Computed values

We ran r²SCAN on the (010) surface of monoclinic La<sub>2</sub>C<sub>2</sub>O (space group C2/c) (slab thickness = 4.3 Å) and found that its surface energy is 0.88 J/m2.
We ran r²SCAN+rVV10 on the (100) surface of monoclinic Co<sub>2</sub>Ge<sub>3</sub>O<sub>8</sub> (space group C2/m) (slab thickness = 14.3 Å) (remark: doubtful: it includes the strain energy of another functional's geometry) and found that its surface energy is 0.91 J/m2.
When the (10-10) surface of rhombohedral NiPdF<sub>6</sub> (space group R-3) (slab thickness = 7.1 Å) is calculated with r²SCAN+rVV10 (remark: doubtful: it includes the strain energy of another functional's geometry), the surface energy is 1.33 J/m2.
When the (010) surface of monoclinic Al<sub>3</sub>Ag<sub>3</sub>Co<sub>2</sub> (space group Cm) (slab thickness = 7.2 Å) is calculated with HSE03 (remark: doubtful: it includes the strain energy of another functional's geometry), the surface energy is 1.31 J/m2.
When the (001) surface of K2IrO4 (space group C2/m) (11.6 Å film) is calculated with SevenNet-0 (machine-learned potential), the surface energy is 0.39 J/m2.
We ran r²SCAN+SOC on the (10-10) surface of hexagonal InZnSc (space group P-62m) (slab thickness = 19.7 Å) (remark: doubtful: it includes the strain energy of another functional's geometry) and found that its surface energy is 1.20 J/m2.
We ran r²SCAN on the (100) surface of orthorhombic HCdOF (space group Pmn2<sub>1</sub>) (slab thickness = 12.1 Å) and found that its surface energy is 0.75 J/m2.
When the (11-20) surface of trigonal CoLa<sub>2</sub>Ba (space group P-3m1) (slab thickness = 6.1 Å) is calculated with HSE (remark: doubtful: it includes the strain energy of another functional's geometry), the surface energy is 0.62 J/m2.
We ran r²SCAN on the (11-20) surface of rhombohedral GdNaSe<sub>2</sub> (space group R-3m) (slab thickness = 6.2 Å) and found that its surface energy is 0.87 J/m2.
When the (010) surface of monoclinic CdRb<sub>2</sub>SbH (space group P2<sub>1</sub>/m) (slab thickness = 7.1 Å) is calculated with HSE, the surface energy is 0.27 J/m2.
When the (010) surface of NbV2W3Mo6 (space group Cmmm) (9.4 Å film) is calculated with MS-PBEl (remark: doubtful: it includes the strain energy of another functional's geometry), the surface energy is 3.68 J/m2.
When the (10-10) surface of ScGaN2 (space group R-3m) (5.4 Å film) is calculated with rVV10 (remark: doubtful: it includes the strain energy of another functional's geometry), the surface energy is 1.60 J/m2.